With r2SCAN+rVV10, we obtain for N2Sb3Sr7 [I4/mmm] a DOS at E_F with SOC of 0.36 per eV per atom.